optB86b-vdW gives BiSbTe4 (Pmn21) (remark: doubtful: it includes the strain energy of another functional's geometry) a formation energy from the elements of -0.04 eV/atom. PBEsol predicts that Al3PAsSb (P3m1) has a formation energy from the elements of -0.31 eV/atom.